With RPBE at r²SCAN's lattice, we obtain for As on N's site next to B on Ga's site in wurtzite GaN in P63mc (charge +1, Cs symmetry, local vibrational mode: the 3rd highest of 7, mostly of atoms other than the defect's B, in a phonon gap) (remark: its lab check passed, but had no case like this) a harmonic vibrational wavenumber of 504 cm^-1.

With HSE06 on r²SCAN geometries, we obtain for a Ga atom (bonded to 4 O; to 5 O without the defect; 2.40 Å from the defect) at an O vacancy (charge 0; the missing O was bonded to 4 Ga; nearest metals Ga at 1.9 Å, Ga at 1.9 Å, Ga at 2.4 Å, Ga at 2.8 Å and Ga at 3.1 Å) in amorphous In-Ga oxide (In:Ga = 1:5) (remark: such values missed their lab check; a learned potential made the glass; includes a lasting rearrangement of the glass) a nuclear quadrupole coupling constant C_Q of ⁷¹Ga of -15.7 MHz.